Relaxed structures from a DFT study of interstitial O near the interface of SiO2 on the polar faces of 4H-SiC (model 3)

They can include metastable forms and reference structures, such as a clean host or a free molecule. Learned potentials proposed many of the starting structures, and made any amorphous part.

A periodic cell (C182H16O125Si238, charge +2), relaxed in HSE06:
561
Lattice="10.6704 11.089 0 -11.524 11.089 0 -0.2774 0.1456 26.3739" pbc="T T T"
C 4.113 4.495 0.613
C 3.27 7.484 0.594
C 3.69 15.586 0.616
C 2.844 18.575 0.598
C -0.973 3.014 0.743
C -5.594 9.647 0.689
C 5.503 9.646 0.689
C -3.495 11.879 0.679
C 7.601 11.879 0.684
C -6.5 12.616 0.71
C 4.599 12.616 0.712
C -1.398 14.103 0.738
C -4.395 14.854 0.684
C 6.703 14.855 0.688
C 0.034 0.055 0.759
C 1.952 2.184 0.759
C 1.148 5.221 0.757
C -1.806 5.968 0.806
C -4.79 6.711 0.773
C 6.307 6.71 0.77
C 0.33 8.173 0.801
C -2.589 8.982 0.825
C 8.508 8.98 0.822
C -8.69 10.414 0.842
C 2.408 10.413 0.84
C -0.391 11.144 0.756
C 1.527 13.273 0.756
C 0.724 16.312 0.755
C -2.232 17.059 0.799
C -0.097 19.263 0.801
Si -7.815 13.841 1.243
Si 3.283 13.842 1.243
Si 0.722 3.498 1.347
Si -2.254 4.244 1.33
Si 2.861 5.741 1.27
Si -6.091 7.943 1.308
Si 5.006 7.941 1.306
Si -6.915 10.886 1.287
Si 4.183 10.886 1.288
Si -1.756 12.355 1.279
Si 9.341 12.354 1.283
Si -4.791 13.117 1.313
Si 6.306 13.118 1.317
Si 0.296 14.588 1.343
Si -2.681 15.333 1.323
Si -5.683 16.071 1.306
Si 5.416 16.072 1.31
Si 2.435 16.831 1.272
Si -0.11 6.457 1.376
Si -3.073 7.206 1.355
Si 2.026 8.659 1.376
Si -0.871 9.447 1.411
Si -3.926 10.185 1.372
Si 7.171 10.183 1.373
Si -0.536 17.547 1.373
Si -3.5 18.295 1.352
Si 1.599 19.75 1.379
Si -1.299 20.536 1.412
Si -9.903 11.635 1.63
Si 1.195 11.635 1.627
C 0.743 3.499 3.24
C -2.247 4.237 3.227
C 2.881 5.731 3.184
C -3.085 7.217 3.241
C -6.092 7.942 3.206
C 5.005 7.942 3.204
C -3.935 10.163 3.246
C 7.163 10.163 3.247
C -6.933 10.888 3.204
C 4.165 10.889 3.205
C -1.797 12.366 3.204
C 9.299 12.365 3.209
C -4.801 13.112 3.203
C 6.297 13.112 3.208
C -7.806 13.851 3.172
C 3.293 13.852 3.173
C 0.318 14.589 3.236
C -2.673 15.327 3.219
C -5.67 16.07 3.198
C 5.428 16.07 3.203
C 2.455 16.821 3.185
C -3.511 18.306 3.237
C -0.101 6.46 3.261
C 2.038 8.666 3.264
C -0.923 9.426 3.29
C -0.527 17.549 3.258
C 1.61 19.756 3.268
C -1.35 20.516 3.291
C -9.913 11.633 3.421
C 1.186 11.634 3.418
Si 2.455 4.002 3.829
Si -3.525 5.476 3.838
Si 4.58 6.216 3.83
Si -4.378 8.433 3.848
Si 6.719 8.432 3.847
Si -5.228 11.389 3.844
Si 5.871 11.387 3.847
Si -3.089 13.6 3.833
Si 8.009 13.598 3.838
Si -6.092 14.346 3.817
Si 5.006 14.345 3.82
Si 2.029 15.092 3.828
Si -3.953 16.564 3.835
Si 4.153 17.306 3.832
Si 0.307 1.794 3.909
Si -0.536 4.737 3.862
Si 1.608 6.945 3.87
Si -1.375 7.697 3.879
Si -7.358 9.17 3.862
Si 3.74 9.169 3.859
Si 0.766 9.886 3.942
Si -2.221 10.654 3.869
Si 8.876 10.653 3.873
Si -8.182 12.138 3.886
Si 2.916 12.139 3.885
Si -0.119 12.884 3.904
Si -0.963 15.826 3.858
Si 1.181 18.033 3.871
Si -1.802 18.785 3.878
Si 0.338 20.975 3.946
C 2.459 4.001 5.736
C -3.522 5.476 5.741
C 4.583 6.217 5.729
C -4.378 8.428 5.746
C 6.719 8.428 5.743
C -5.227 11.385 5.739
C 5.873 11.384 5.745
C -3.09 13.602 5.733
C 8.008 13.601 5.742
C -6.085 14.346 5.719
C 5.014 14.345 5.725
C 2.035 15.09 5.736
C -3.95 16.565 5.733
C 4.159 17.305 5.735
C 0.318 1.788 5.792
C -0.528 4.74 5.761
C 1.609 6.951 5.765
C -1.38 7.696 5.773
C -7.359 9.173 5.76
C 3.738 9.174 5.757
C 0.762 9.902 5.816
C -2.23 10.649 5.762
C 8.867 10.648 5.769
C -8.196 12.135 5.774
C 2.902 12.137 5.775
C -0.108 12.878 5.785
C -0.954 15.83 5.754
C 1.185 18.039 5.768
C -1.806 18.784 5.771
C 0.333 20.99 5.821
Si -4.803 13.114 6.341
Si 6.295 13.11 6.344
Si -2.663 15.333 6.348
Si -5.661 16.073 6.342
Si 5.437 16.072 6.343
Si 0.756 3.514 6.382
Si -2.235 4.242 6.35
Si 2.886 5.721 6.369
Si -0.096 6.466 6.381
Si -3.091 7.202 6.362
Si -6.085 7.937 6.366
Si 5.012 7.935 6.364
Si 2.041 8.67 6.402
Si -0.953 9.419 6.398
Si 7.155 10.146 6.364
Si -3.944 10.153 6.357
Si -6.926 10.895 6.377
Si 4.17 10.893 6.376
Si -9.912 11.642 6.398
Si 1.183 11.643 6.393
Si -1.813 12.376 6.373
Si 9.286 12.373 6.38
Si -7.784 13.863 6.364
Si 3.313 13.865 6.365
Si 0.328 14.605 6.377
Si 2.46 16.809 6.372
Si -0.523 17.553 6.383
Si -3.518 18.288 6.36
Si 1.614 19.758 6.406
Si -1.381 20.502 6.406
C -2.228 4.246 8.244
C -3.944 10.147 8.247
C -4.806 13.11 8.226
C 6.294 13.107 8.238
C -7.792 13.862 8.249
C -2.653 15.339 8.232
C -5.664 16.075 8.231
C 5.438 16.071 8.242
C -3.51 18.291 8.247
C 0.759 3.513 8.279
C 2.882 5.724 8.264
C -0.09 6.475 8.279
C -3.084 7.204 8.259
C -6.087 7.932 8.263
C 5.009 7.932 8.256
C 2.035 8.674 8.295
C -0.947 9.424 8.29
C 7.157 10.137 8.256
C -6.934 10.891 8.263
C 4.162 10.89 8.263
C -9.916 11.643 8.296
C 1.179 11.643 8.29
C -1.809 12.372 8.251
C 9.291 12.369 8.266
C 3.308 13.864 8.258
C 0.334 14.605 8.269
C 2.46 16.811 8.272
C -0.515 17.563 8.277
C 1.61 19.763 8.299
C -1.378 20.506 8.3
Si -3.517 11.878 8.847
Si 7.581 11.863 8.849
Si -4.369 14.844 8.823
Si 6.729 14.839 8.824
Si 2.043 2.282 8.913
Si -0.95 3.005 8.867
Si 4.153 4.489 8.88
Si 1.184 5.24 8.905
Si -1.792 5.976 8.864
Si -4.795 6.709 8.855
Si 6.309 6.71 8.857
Si 3.307 7.437 8.914
Si 0.331 8.199 8.932
Si -2.651 8.935 8.884
Si -5.652 9.659 8.874
Si 5.444 9.652 8.874
Si -8.637 10.401 8.91
Si 2.456 10.401 8.905
Si 10.569 11.14 8.916
Si -0.535 11.152 8.914
Si -6.521 12.627 8.863
Si 4.576 12.62 8.86
Si 1.607 13.371 8.901
Si -1.38 14.095 8.861
Si 3.729 15.58 8.884
Si 0.754 16.328 8.906
Si -2.223 17.068 8.871
Si 2.878 18.528 8.917
Si -0.096 19.282 8.938
Si -3.079 20 8.91
C -3.935 3.748 10.711
C -3.523 11.868 10.72
C 7.576 11.851 10.729
C -6.532 12.625 10.748
C -1.377 14.085 10.741
C -4.363 14.847 10.687
C -5.205 17.803 10.736
C -0.953 2.996 10.77
C 4.142 4.489 10.775
C 1.175 5.244 10.809
C -1.779 5.98 10.769
C -4.782 6.705 10.755
C 3.296 7.432 10.826
C -2.634 8.942 10.794
C -5.653 9.648 10.764
C 5.442 9.645 10.762
C -8.64 10.406 10.807
C 2.452 10.406 10.803
C -11.629 11.146 10.828
C -0.541 11.163 10.826
C 4.567 12.619 10.753
C -9.482 13.38 10.826
C 1.608 13.378 10.809
C 3.728 15.58 10.807
C 0.755 16.332 10.811
C -2.202 17.073 10.758
C 2.872 18.521 10.831
C -3.066 19.99 10.827
C 0.334 8.213 10.858
C -0.087 19.297 10.862
Si -2.219 4.244 11.287
Si -5.218 4.972 11.3
Si -3.062 7.219 11.323
Si -4.805 13.119 11.266
Si 6.293 13.093 11.258
Si -2.646 15.338 11.294
Si -5.65 16.075 11.291
Si 0.748 3.523 11.407
Si -6.084 7.924 11.381
Si 5.023 7.912 11.378
Si 7.153 10.123 11.371
Si -3.947 10.16 11.364
Si -6.926 10.896 11.382
Si 4.168 10.879 11.376
Si -9.912 11.649 11.429
Si 1.175 11.649 11.42
Si -1.86 12.391 11.411
Si 9.254 12.359 11.383
Si 3.309 13.853 11.428
Si 0.304 14.609 11.397
Si -3.5 18.242 11.424
Si 2.875 5.703 11.469
Si -0.074 6.484 11.453
Si -9.049 8.701 11.486
Si 2.051 8.696 11.482
Si -0.939 9.455 11.492
Si -7.762 13.87 11.463
Si 2.441 16.801 11.478
Si -0.513 17.568 11.457
Si -1.373 20.519 11.503
C -4.81 13.097 13.075
C 6.295 13.082 13.094
C -2.618 15.35 13.115
C -5.669 16.08 13.104
C -2.229 4.26 13.218
C -5.195 4.957 13.233
C -3.955 10.135 13.24
C 7.141 10.099 13.25
C 0.699 3.531 13.288
C -3.043 7.222 13.255
C -6.067 7.876 13.258
C 5.027 7.877 13.251
C -6.903 10.889 13.267
C 4.187 10.879 13.264
C -9.915 11.683 13.314
C 1.173 11.684 13.303
C -1.915 12.404 13.335
C 9.206 12.37 13.315
C 0.276 14.616 13.277
C -3.493 18.193 13.349
C 2.861 5.679 13.431
C -0.064 6.498 13.376
C -9.012 8.729 13.422
C 2.08 8.726 13.42
C -7.73 13.875 13.445
C 3.326 13.856 13.396
C 2.448 16.768 13.442
C -0.483 17.581 13.38
Si -3.498 5.508 13.482
C -0.935 9.485 13.457
C -1.365 20.549 13.466
Si 7.921 13.639 13.709
Si 0.259 1.8 13.829
Si 6.739 8.334 13.829
Si -4.373 8.408 13.81
Si -5.2 11.444 13.761
Si 5.892 11.378 13.77
Si -0.193 12.895 13.828
Si -3.245 13.756 13.841
Si 5.093 14.289 13.796
Si -0.554 4.784 13.924
Si 4.634 6.134 13.853
Si -8.16 12.118 13.916
Si 2.913 12.093 13.898
Si -5.874 14.399 13.875
Si -1.02 15.856 13.881
Si -3.989 16.355 13.863
Si 4.193 17.249 13.908
Si 2.392 3.918 14.038
Si 1.66 7.004 14.038
Si -1.35 7.728 13.983
Si 3.855 9.149 13.954
Si -7.242 9.174 13.957
Si 8.778 10.634 13.985
Si -2.316 10.685 13.981
Si 1.938 15.012 14.027
Si 1.222 18.099 14.039
Si -1.809 18.77 14.006
Si -10.288 9.998 14.062
Si 0.814 10.006 14.057
C -4.362 14.825 15.085
O 0.057 1.885 15.432
O -4.37 8.226 15.426
O 6.021 11.628 15.386
O -5.061 11.653 15.374
O -0.334 12.966 15.438
O 7.299 14.049 15.383
O -0.905 4.855 15.532
O 4.856 5.924 15.459
H -1.469 7.661 15.456
O 6.707 8.241 15.451
O -8.107 11.924 15.534
O 2.998 11.949 15.521
C 6.06 14.225 15.501
O -1.329 15.919 15.507
O 4.45 16.984 15.502
H -1.83 18.75 15.487
O -6.836 9.138 15.576
O 4.232 9.131 15.58
O -2.628 10.69 15.61
O 8.453 10.678 15.614
O 2.029 3.631 15.66
O 1.752 7.203 15.671
O -10.091 10.25 15.702
O 1.026 10.262 15.696
O 1.634 14.72 15.652
O 1.367 18.312 15.668
H -4.357 14.821 16.169
Si -3.969 11.118 16.438
Si 0.992 2.648 16.508
Si -5.512 8.742 16.467
Si 5.545 8.708 16.478
Si 7.111 11.057 16.461
Si 0.584 13.746 16.507
H 5.736 14.446 16.517
Si -9.133 11.256 16.592
Si 1.978 11.27 16.589
Si -0.587 4.891 17.126
Si 4.709 6.015 17.058
Si -1.019 15.983 17.095
Si 4.275 17.151 17.102
Si 1.865 6.759 17.23
O -4.756 9.939 17.241
Si 1.425 17.873 17.229
O 6.293 9.911 17.265
O -9.845 12.533 17.311
O 1.284 12.551 17.317
O -0.017 3.426 17.499
O 0.597 5.866 17.502
O 3.171 5.864 17.46
O -5.855 7.538 17.485
O 5.213 7.501 17.487
O 7.47 12.229 17.484
O -3.605 12.294 17.455
O -0.416 14.534 17.494
O 0.156 16.978 17.458
O 2.742 16.993 17.493
O -8.392 10.536 17.812
O 2.73 10.552 17.806
O -6.025 15.915 17.778
O 5.064 15.958 17.831
O -1.773 5.507 18.036
O -2.195 16.587 18.027
O 1.835 7.85 18.416
O 1.386 18.953 18.422
O 6.581 14.234 18.941
Si -3.911 12.748 18.957
Si 7.165 12.726 18.974
O -4.479 14.257 19
Si -5.793 15.176 19.198
Si 5.304 15.181 19.239
O -0.575 7.653 19.422
Si -8.52 10.533 19.431
Si 2.589 10.539 19.425
O -1.013 18.734 19.431
Si -1.47 6.288 19.462
Si -1.902 17.361 19.454
O -7.048 14.252 19.627
Si 0.922 8.224 19.721
O -4.985 11.76 19.671
O 6.088 11.76 19.703
O 4.043 14.268 19.657
Si 0.478 19.313 19.733
O -9.943 9.833 19.841
O 1.166 9.834 19.819
O -2.516 12.673 19.771
O 8.556 12.692 19.789
O -7.268 9.615 19.913
O 3.838 9.626 19.917
O -2.92 6.715 20.004
O -3.352 17.781 19.998
O -8.462 12.031 20.056
O 2.64 12.036 20.057
O -5.536 16.311 20.312
O -5.057 5.195 20.361
O -0.696 5.186 20.372
O -1.119 16.265 20.365
O -5.242 7.844 20.507
O 5.874 7.87 20.502
Si -4.31 6.562 20.801
Si -7.672 13.265 20.761
Si 3.411 13.267 20.782
Si -4.754 17.645 20.777
Si -6.325 8.93 21.036
Si 4.777 8.933 21.04
O 1.368 7.634 21.169
O 0.934 18.716 21.176
Si -5.236 11.68 21.283
Si 5.844 11.684 21.318
Si -2.458 12.753 21.379
Si 8.621 12.774 21.399
O -5.501 10.148 21.729
O -6.492 12.614 21.658
O 4.589 12.623 21.686
O -1.679 3.182 21.819
Si -0.74 4.488 21.829
O 5.581 10.153 21.758
O -8.587 14.141 21.755
O 2.489 14.142 21.765
O -2.079 14.245 21.811
Si -1.171 15.569 21.823
O -7.29 8.14 22.049
O 3.814 8.128 22.042
O -1.402 11.714 22.005
O 9.686 11.741 22.016
O -3.915 12.318 21.962
O 7.167 12.332 21.983
O 2.784 5.7 22.093
O 2.367 16.794 22.101
Si 2.471 7.277 22.302
Si 2.042 18.37 22.308
O 0.701 4.128 22.428
O -3.964 6.4 22.372
O 0.269 15.243 22.446
O -4.42 17.468 22.353
Si 2.299 4.251 22.623
Si 1.867 15.35 22.634
O -1.447 5.541 22.805
O -1.906 16.611 22.788
O -2.33 9.616 23.282
O 8.758 9.633 23.28
Si -2.835 5.992 23.446
Si -3.287 17.079 23.427
Si -1.592 11.047 23.456
Si 9.501 11.06 23.462
O 2.028 7.597 23.863
O 1.598 18.689 23.869
O -11.224 11.046 24.128
O -0.124 11.042 24.126
O 2.701 4.189 24.206
O 2.279 15.282 24.214
O -2.43 7.266 24.329
O -2.86 18.361 24.292
Si -3.025 8.734 24.444
Si -3.454 19.825 24.436
O -3.343 4.909 24.5
O -4.631 8.63 24.544
O 6.465 8.627 24.545
O -2.505 11.901 24.468
O 8.592 11.914 24.479
O -3.797 16.019 24.503
O -6.263 15.19 24.628
O 4.845 15.214 24.627
O -7.127 9.106 24.7
O 3.972 9.1 24.699
O -5.147 11.11 24.686
O 5.954 11.105 24.687
O -4.366 13.524 24.675
O 6.711 13.518 24.682
O 4.076 6.394 24.771
O 3.65 17.491 24.775
Si 3.907 4.812 25.115
Si -7.924 7.731 25.06
Si 3.175 7.724 25.056
Si 3.485 15.91 25.119
Si -5.708 9.677 25.207
Si 5.389 9.673 25.208
Si -3.934 12.081 25.198
Si 7.16 12.081 25.205
Si -4.778 14.963 25.204
Si 6.325 14.965 25.208
Si -10.703 11.489 25.579
Si 0.397 11.487 25.576
O 1.362 1.969 25.735
O 0.939 13.057 25.732
O -2.544 9.417 25.818
O 8.556 9.41 25.814
O -9.357 10.556 25.809
O 1.743 10.555 25.808
H -1.216 3.184 26.02
H 0.815 5.359 26.033
H 6.049 6.858 26.049
H -6.772 12.744 25.986
H 4.329 12.745 25.988
H -1.639 14.272 26.014
H 0.393 16.45 26.031
H -2.052 6.132 26.091
H -5.049 6.859 26.053
H 0.05 8.328 26.078
H -2.479 17.225 26.083
H -0.374 19.421 26.079
